DFT results

HSE run on interstitial O near the interface of SiO2 on 4H-SiC(1-100), 0.1 Å into the amorphous SiO2 from interface 2, bonded to 3 Si at charge +2, bonded to 2 Si at charge -2 (remark: one site in one model; includes a wider rearrangement of the stack; the defect moves or rebonds away from this site; this method missed its lab check) finished: defect level (+1/0) above E_V of 4H-SiC = 1.18 eV, +1/0 transition level below the CBM of 4H-SiC = 1.95 eV, (+1/0) charge transition level above the VBM of amorphous SiO2 = 3.68 eV, (+1/0) charge transition level below the CBM of amorphous SiO2 = 3.79 eV